DFT results

formula, symmetry, method, mean Bader basin volume V_Bader of Sc [Å^3], mean Bader basin volume V_Bader of Hf [Å^3], mean Bader basin volume V_Bader of Ni [Å^3]
Ni2HfSc3, "Pmc21, orthorhombic", r²SCAN, 12.5, 18.7, 27.1